Computed values

CuIn3As2Se2 (P-4m2); SG4; bulk elastic modulus 59 GPa
Rb3BiAs6Se12 (P-3); PET-OMat-S (machine-learned potential); bulk elastic modulus 11 GPa
PdRhCoY4 (No. 10); r2SCAN meta-GGA; bulk elastic modulus 83 GPa
Sn2Rh (No. 225); HSE06 hybrid DFT; bulk elastic modulus 117 GPa